ZrS2Br2 in C2/m / r²SCAN+D3(BJ)-ATM / minimum optical phonon frequency ω_min at the Γ point (imaginary modes negative) 62.09 cm⁻¹ / mean clamped-ion dielectric constant 4.729 / mean long-wavelength refractive index 2.175
Pb2In2STe4 in P-3m1, No. 164 / rev-vdW-DF2 / E_form -0.35 eV atom⁻¹
half-Heusler TiCoAs in F-43m / PET-OMAD-S (machine-learned potential) / longitudinal sound velocity v_l (polycrystalline) 6.003 km/s / S-wave velocity of the polycrystalline material 3.403 km/s / θ_D from the mean sound velocity 465.3 K
Cd2YSbO6 in R3, No. 146, at the lattice parameters of Cd2YBiO6 / GW (G0W0 from r²SCAN) / calculated E_g (direct) 3.208 eV